Computed values

r2SCAN predicts that slip by 1/3[2-1-10] on the (0001) plane in yttrium (P6_3/mmc) (remark: not checked against measurements) has an unstable stacking-fault energy, relaxed only along the normal of 372 mJ/m², a u_max/u_slip on the γ-line, with relaxation only perpendicular to the slip plane of 0.5 and an ideal shear strength (atoms relaxed only normal to the slip plane) of 3.56 GPa.
HSE06 on r2SCAN geometries predicts that slip by 1/2[1-10] on the (111) plane in boron nitride (F-43m) (shuffle-set slip, ε_zz = −3% (z along the slip-plane normal), with the work term for the corresponding constant stress) (remark: not checked against measurements) has an unstable stacking-fault energy, relaxed only along the normal of 8536 mJ/m².